4H-SiC (P63mc), La on Si's site, 4H polytype, quasi-cubic (k) Si site, charge -1, no free-carrier scattering, averaged over directions
functional: HSE06 (partly with r2SCAN force constants) + T-matrix and Boltzmann transport
remark: the same calculation in r2SCAN missed its lab check on dopants that give free carriers; the defect's scattering is probably a little low; from a small supercell, whose images affect the defect strongly
lattice thermal conductivity κL (300 K, 1e17 defects/cm³): 467 W/mK
lattice thermal conductivity (LTC) with 1 × 10^18 defects/cm^3 at T = 300 K: 435 W/mK
phonon thermal conductivity at 300 K and a defect density of 1 × 10¹⁹ cm⁻³: 316 W/mK
lattice thermal conductivity at 300 K for a defect concentration of 1 × 10²⁰ cm⁻³: 132 W/mK